formula & space group & functional & largest local moment [μ_B] & μ_0M_s [T] & FM stabilisation energy against the most favourable competing order [meV per magnetic atom] \\
\hline
Gd$_3$SiO$_5$N & Cmc2$_1$ & DFT (r2SCAN) & 6.85 & 0.00 & -4 \\
Zr$_{24}$IrO$_{47}$ & P1 & DFT (r2SCAN) & 0.40 & 0.01 & 186 \\